Calculated properties

Formula  Space group  System  Theory  Remark  Substitution energy [eV]
cuprite (cuprous oxide)  -  substitutional rhodium on the copper site, substituted fraction x = 1/16  GGA-PBEsol  -  1.23
Cr3Ir  Pm-3n  Bi substituting for Ir, 1 in 8  GGA-PBEsol  -  2.72
Ag2Cs3Cl3Br2  #69  substitutional iodine on the chlorine site (next to 6 Cs), substituted fraction x = 1/9  HSE  -  0.57
GaZnCu2Te4  #121  substitutional iron on the zinc site, substituted fraction x = 1/4  SevenNet-0 (machine-learned potential)  -  1.10
In5PAs3Sb  #5  substitutional germanium on the arsenic site (site 2 of 3), substituted fraction x = 1/9  SCAN+rVV10  doubtful: it includes the strain energy of another functional's geometry  1.28
IrTaSi  #62  substitutional tungsten on the tantalum site, substituted fraction x = 1/8  GGA-PBEsol  -  1.35
Sr2Zn4In3Ge  C222  Au substituting for Zn (site 2 of 3), 1 in 12  HSE  -  -0.44
Ga7P3Sb4  #8  substitutional boron on the gallium site (site 1 of 7), substituted fraction x = 1/21  LDA  doubtful: it includes the strain energy of another functional's geometry  1.11
Ba3Sr4O7  Immm  Se substituting for O (site 4 of 4), 1 in 14  LDA  doubtful: it includes the strain energy of another functional's geometry  3.21
TaCo2Al  Fm-3m  Hg substituting for Al, 1 in 8  r²SCAN  -  2.63
Al2CuRh3  #123  substitutional tin on the aluminum site, substituted fraction x = 1/8  r2SCAN+SOC  doubtful: it includes the strain energy of another functional's geometry  1.59
Ge2O3  -  substitutional sulfur on the oxygen site in a sheet, substituted fraction x = 1/18  r²SCAN  -  3.02
ε-gallium selenide  -  substitutional carbon on the selenium site (site 1 of 2), substituted fraction x = 1/16  r2SCAN+D3(BJ)  doubtful  4.17
InRh4NbMg2  #123  substitutional gold on the rhodium site, substituted fraction x = 1/16  optPBE-vdW  doubtful: it includes the strain energy of another functional's geometry  1.14
Hf4N5  #87  substitutional carbon on the nitrogen site (4-fold site), substituted fraction x = 1/20  HSE  -  2.56
GaFeMnMo  #216  substitutional tin on the gallium site, substituted fraction x = 1/8  GGA-PBEsol  -  1.14
Zr3Co2Si4  #12  substitutional molybdenum on the zirconium site (13-fold site), substituted fraction x = 1/9  r2SCAN+SOC  -  1.62
In9Mg2Sr3  #12  substitutional germanium on the indium site (8-fold site), substituted fraction x = 1/18  SG4  -  0.23
TiMoSe2Te2  P3m1  As substituting for Se (next to 3 Ti), 1 in 8  rev-vdW-DF2  -  1.50
Hg4CdSe3Te2  #5  substitutional bismuth on the selenium site (site 1 of 3), substituted fraction x = 1/9  LDA  doubtful: it includes the strain energy of another functional's geometry  1.28
Sn3AlZr5  #193  substitutional silicon on the aluminum site, substituted fraction x = 1/4  SG4  -  -1.33
AlCu2Hf  #194  substitutional tin on the aluminum site, substituted fraction x = 1/8  r²SCAN  -  0.52
enargite Cu3AsS4  -  substitutional bromine on the sulfur site (site 2 of 3), substituted fraction x = 1/16  r²SCAN  -  0.25
AgCa2Si3  #69  substitutional platinum on the silver site, substituted fraction x = 1/4  GGA-PBEsol  -  -1.79